Simulation summary

r2SCAN with semicore states predicts that a Ga atom (bonded to 5 O at 1.87 to 2.04 Å) in glassy InGaZnO4 (undefected host, quenched structure no. 6) (remark: such values missed their lab check; a learned potential made the glass) has a gallium-71 quadrupolar coupling C_Q of -8.0 MHz. DFT (r2SCAN) gives a Ga atom (bonded to 4 O; to 5 O without the defect; 2.55 Å from the defect) at interstitial H (charge -1; as H on metal; nearest metals Ga at 1.6 Å, Ga at 2.5 Å, Ga at 2.8 Å, Ga at 3.0 Å and Ga at 3.3 Å) in amorphous Ga-Zn mixed oxide with a molar Ga-to-Zn ratio of 5:1 (remark: such values missed their lab check; a learned potential made the glass; usually not the lowest form at this charge) a gallium-71 quadrupolar coupling C_Q of -27.7 MHz and an electric-field-gradient (EFG) asymmetry η of 0.43. HSE06 on r2SCAN geometries predicts that a Ga atom (bonded to 4 O; 3.58 Å from the defect) at an O vacancy (charge +2; the missing O was bonded to 2 In and 2 Zn; nearest metals Zn at 2.2 Å, Zn at 2.7 Å, In at 2.9 Å, Ga at 3.1 Å and Ga at 3.1 Å) in amorphous multicomponent oxide with In, Ga and Zn cations in a mole ratio of 3:1:1 (remark: such values missed their lab check; a learned potential made the glass) has a gallium-71 quadrupolar coupling C_Q of 8.6 MHz. r2SCAN with semicore states gives a Ga atom (bonded to 4 O at 1.80 to 1.94 Å) in glassy Ga2O3 (undefected host, quenched structure no. 1) (remark: such values missed their lab check; a learned potential made the glass) a gallium-71 quadrupolar coupling C_Q of -14.2 MHz. DFT (r2SCAN) predicts that a Ga atom (bonded to 4 O; 3.16 Å from the defect) at an O vacancy (charge +2; the missing O was bonded to 3 Ga; nearest metals Ga at 1.7 Å, Ga at 2.1 Å, Ga at 2.2 Å, Ga at 2.4 Å and Ga at 3.2 Å) in amorphous In-Ga oxide (In:Ga = 1:5) (remark: such values missed their lab check; a learned potential made the glass; the sign means little, as η is near 1) has a gallium-71 quadrupolar coupling C_Q of 34.7 MHz and an electric-field-gradient (EFG) asymmetry η of 0.93. LAK on r2SCAN geometries predicts that a Ga atom (bonded to 5 O at 1.89 to 2.03 Å) in amorphous multicomponent oxide with In, Ga and Zn cations in a mole ratio of 1:3:2 (undefected host, quenched structure no. 5) (remark: such values missed their lab check; a learned potential made the glass) has a gallium-71 quadrupolar coupling C_Q of 19.6 MHz. DFT (r2SCAN) gives a Ga atom (bonded to 4 O at 1.83 to 1.88 Å) in amorphous multicomponent oxide with In, Ga and Zn cations in a mole ratio of 4:1:1 (undefected host, quenched structure no. 2) (remark: such values missed their lab check; a learned potential made the glass) a gallium-71 quadrupolar coupling C_Q of 11.5 MHz and an electric-field-gradient (EFG) asymmetry η of 0.63. LAK on r2SCAN geometries gives a Ga atom (with a share of the trapped electrons; neighbours O at 1.85, 1.87 and 1.95 Å; nearest metal In at 2.56 Å; 1.63 Å from the defect) at an O vacancy (charge 0; the missing O was bonded to 1 In, 2 Ga and 1 Zn; nearest metals Ga at 1.6 Å, In at 1.7 Å, Ga at 2.1 Å, Zn at 2.5 Å and Zn at 3.6 Å) in amorphous multicomponent oxide with In, Ga and Zn cations in a mole ratio of 1:2:1 (remark: such values missed their lab check; a learned potential made the glass) a gallium-71 quadrupolar coupling C_Q of 26.8 MHz and an electric-field-gradient (EFG) asymmetry η of 0.52. LAK on r2SCAN geometries gives a Ga atom (bonded to 4 O; 3.00 Å from the defect) at an O vacancy holding one H (charge -1; as H on metal; the missing O was bonded to 3 In and 1 Ga; nearest metals In at 1.8 Å, In at 2.4 Å, Ga at 2.6 Å, In at 3.5 Å and In at 3.6 Å) in amorphous multicomponent oxide with In, Ga and Zn cations in a mole ratio of 2:1:1 (remark: such values missed their lab check; a learned potential made the glass; it may ionize in a larger cell; metals trap two of the electrons, and in HSE06 such forms are almost never as stable as charge +1; includes a lasting rearrangement of the glass) a gallium-71 quadrupolar coupling C_Q of 25.2 MHz. HSE06 on r2SCAN geometries gives a Ga atom (bonded to 4 O; 1.90 Å from the defect) at an O vacancy (charge 0; the missing O was bonded to 1 In and 2 Ga; nearest metals Ga at 1.6 Å, Ga at 1.9 Å, In at 2.0 Å, Ga at 3.2 Å and In at 3.2 Å) in amorphous In-Ga oxide (In:Ga = 3:1) (remark: such values missed their lab check; a learned potential made the glass) a gallium-71 quadrupolar coupling C_Q of -29.3 MHz. HSE06 on r2SCAN geometries predicts that a Ga atom (bonded to 4 O; 2.51 Å from the defect) at interstitial H (charge -1; as a hydroxyl; nearest metals Zn at 2.3 Å, Ga at 2.5 Å, Zn at 2.6 Å, In at 2.8 Å and Zn at 2.9 Å) in amorphous multicomponent oxide with In, Ga and Zn cations in a mole ratio of 4:2:3 (remark: such values missed their lab check; a learned potential made the glass; it may ionize in a larger cell; metals trap two of the electrons, and in HSE06 such forms are almost never as stable as charge +1; includes a lasting rearrangement of the glass) has a gallium-71 quadrupolar coupling C_Q of 18.6 MHz. LAK on r2SCAN geometries predicts that a Ga atom (bonded to 4 O; 2.29 Å from the defect) at an O vacancy (charge +2; the missing O was bonded to 1 In, 2 Ga and 1 Zn; nearest metals Zn at 2.0 Å, In at 2.1 Å, Ga at 2.2 Å, Ga at 2.3 Å and In at 3.7 Å) in amorphous multicomponent oxide with In, Ga and Zn cations in a mole ratio of 3:1:2 (remark: such values missed their lab check; a learned potential made the glass; includes a lasting rearrangement of the glass) has a gallium-71 quadrupolar coupling C_Q of 29.9 MHz. DFT (r2SCAN) gives a Ga atom (bonded to 5 O; 3.71 Å from the defect) at an O vacancy holding one H (charge -1; as H on metal; the missing O was bonded to 1 In and 2 Ga; nearest metals Ga at 1.9 Å, Ga at 2.0 Å, In at 2.2 Å, In at 3.1 Å and Ga at 3.2 Å) in amorphous In-Ga mixed oxide with a molar In-to-Ga ratio of 1:1 (remark: such values missed their lab check; a learned potential made the glass; it may ionize in a larger cell; metals trap two of the electrons, and in HSE06 such forms are almost never as stable as charge +1) a gallium-71 quadrupolar coupling C_Q of 17.4 MHz and an electric-field-gradient (EFG) asymmetry η of 0.12.